DFT results

Q: What does r2SCAN meta-GGA give for Al on Zn's site in MgZn3Se4 [P-43m] (an ordered alloy)?
A: The closest aluminum–selenium distance, charge state +1 is 2.41 Å and the displacement of Al from the lattice site in charge state +1 is 0.01 Å.